Simulation summary

According to r2SCAN, interstitial C near the interface of SiO2 on 4H-SiC(11-20) (2.5 Å into the amorphous SiO2 from interface 2, bonded to 2 O + 1 Si at charge +2, bonded to 2 O + 1 Si at charge -2) (remark: one site in one model; includes a wider rearrangement of the stack; its rebonding leaves an atom further out short of a bond; the same calculation in HSE06 missed its lab check) has a 0/-1 trap level above the valence band edge of 4H-SiC of 2.28 eV.